Computed values

At the HSE06 on r²SCAN geometries level, a hydroxyl's O at interstitial H (charge -1; with two electrons trapped on metals) in amorphous In-Ga-Zn oxide (In:Ga:Zn = 1:4:1) (remark: such values missed their lab check; a learned potential made the glass; some sites may ionize in a larger cell; some sites aren't minima in HSE06; most sites include a lasting rearrangement of the glass; most sites are probably less stable than at charge +1) shows an unsigned ¹⁷O QCC (C_Q), avg. of the 4 O(1 In, 2 Ga) sites of 5.45 MHz and a mean magnitude of the nuclear quadrupole coupling constant C_Q of ¹⁷O over the 4 sites bonded to 1 In, 1 Ga and 1 Zn of 5.68 MHz.
According to LAK on r²SCAN geometries, the O atom (of those within 4 Å) whose 1s level changes most at an O vacancy holding one H (charge +1) in amorphous In-Ga-Zn oxide (In:Ga:Zn = 3:1:1) (remark: such values missed their lab check; a learned potential made the glass; some sites include a lasting rearrangement of the glass) has an unsigned ¹⁷O QCC (C_Q), avg. of the 4 O(3 In, 1 Ga) sites of 2.00 MHz.
At the r²SCAN level, the O atom (of those within 4 Å) whose 1s level changes most at interstitial H (charge -1) in a-GaZnO (Ga:Zn = 1:5) (remark: such values missed their lab check; a learned potential made the glass; some sites include a lasting rearrangement of the glass; most sites probably have a lower form) shows a mean abs(C_Q) of ¹⁷O over 9 sites coordinated by 4 Zn of 2.83 MHz.
At the r²SCAN level, a hydroxyl's O at interstitial H (charge -1; with two electrons trapped on metals) in amorphous InGaZnO_x (In/Ga/Zn molar ratio 4/2/3) (remark: such values missed their lab check; a learned potential made the glass; most sites may ionize in a larger cell; some sites include a lasting rearrangement of the glass; most sites are probably less stable than at charge +1) shows an unsigned ¹⁷O QCC (C_Q), avg. of the 6 O(2 In, 1 Zn) sites of 5.30 MHz.
At the HSE06 on r²SCAN geometries level, the O atom (of those within 4 Å) whose 1s level changes most at interstitial H (charge -1) in amorphous InGaZnO_x (In/Ga/Zn molar ratio 2/1/1) (remark: such values missed their lab check; a learned potential made the glass; some sites aren't minima in HSE06; some sites include a lasting rearrangement of the glass; most sites probably have a lower form) shows a mean magnitude of the nuclear quadrupole coupling constant C_Q of ¹⁷O over the 4 sites bonded to 1 In, 1 Ga and 1 Zn of 4.73 MHz.
According to LAK on r²SCAN geometries, the O atom (of those within 4 Å) whose 1s level changes most at an O vacancy (charge 0) in amorphous In-Zn oxide (In:Zn = 1:1) (remark: such values missed their lab check; a learned potential made the glass; some sites may ionize in a larger cell; some sites aren't minima in HSE06; some sites include a lasting rearrangement of the glass) has an unsigned ¹⁷O QCC (C_Q), avg. of the 7 O(1 In, 3 Zn) sites of 1.99 MHz.
At the HSE06 on r²SCAN geometries level, the O atom (of those within 4 Å) whose 1s level changes most at interstitial H (charge -1) in amorphous InGaZnO_x (In/Ga/Zn molar ratio 4/1/1) (remark: such values missed their lab check; a learned potential made the glass; some sites aren't minima in HSE06; some sites include a lasting rearrangement of the glass; most sites probably have a lower form) shows an unsigned ¹⁷O QCC (C_Q), avg. of the 4 O(2 In, 1 Zn) sites of 3.84 MHz, a mean abs(C_Q) of ¹⁷O over 3 sites coordinated by 3 In of 5.62 MHz, a mean abs(C_Q) of ¹⁷O over 4 sites coordinated by 4 In of 2.59 MHz and an unsigned ¹⁷O QCC (C_Q), avg. of the 3 O(1 In, 2 Ga) sites of 5.91 MHz.
At the HSE06 on r²SCAN geometries level, the O atom (of those within 4 Å) whose 1s level changes most at an O vacancy holding one H (charge +1) in amorphous In-Ga oxide (In:Ga = 1:2) (remark: such values missed their lab check; a learned potential made the glass; some sites aren't minima in HSE06; some sites include a lasting rearrangement of the glass) shows an average absolute ¹⁷O quadrupole coupling constant C_Q for 24 sites of 5.02 MHz, a minimum magnitude of the ¹⁷O quadrupolar coupling constant C_Q over 24 sites of 2.27 MHz, a greatest magnitude of C_Q = e²qQ/h for ¹⁷O among 24 sites of 6.92 MHz, a variability (1 SD) in the magnitude of the ¹⁷O QCC (C_Q) across 24 sites of 1.34 MHz, a mean abs(C_Q) of ¹⁷O over 6 sites coordinated by 3 Ga of 5.66 MHz and an unsigned ¹⁷O QCC (C_Q), avg. of the 3 O(2 In, 1 Ga) sites of 5.78 MHz.